First-principles data

When Nb1 Ni1 Si1 (Cmcm, #63) is calculated with r2SCAN meta-GGA, the B0 is 228 GPa. When Co2 Hf1 O6 (P-31m, #162) is calculated with r2SCAN meta-GGA, the B0 is 245 GPa. When V4SiO9 (Pc) is calculated with r2SCAN+U, the B0 is 124 GPa. In the lab, SrTe (Fm-3m) shows a bulk modulus of 40 GPa. When strontium telluride (P63/mmc, #194) is calculated with r2SCAN meta-GGA, the B0 is 35 GPa. When Si1 Ti3 (Pm-3n, #223) is calculated with r2SCAN meta-GGA, the B0 is 130 GPa. When SrY2O4 (P-6) is calculated with r2SCAN meta-GGA, the B0 is 114 GPa. When H1 Ir1 Mn3 (P-4m2, #115) is calculated with r2SCAN meta-GGA, the B0 is 134 GPa. When zinc indium telluride (I-4, #82) is calculated with r2SCAN+rVV10, the B0 is 32 GPa. We ran r2SCAN+U on Fe6 Ni3 O15 Te1 (R3, #146) and found that its B0 is 201 GPa. We ran r2SCAN meta-GGA on Li3 Mn2 N6 Y1 Zr2 (Pc, #7) and found that its B0 is 145 GPa. When Li1 N2 O6 Rb1 (Pc, #7) is calculated with r2SCAN meta-GGA, the B0 is 16 GPa. In experiments on VN (B1, Fm-3m), the bulk modulus is 268 GPa (film on MgO substrate, may not reflect bulk value). When VN (P63/mmc) is calculated with r2SCAN meta-GGA, the B0 is 273 GPa.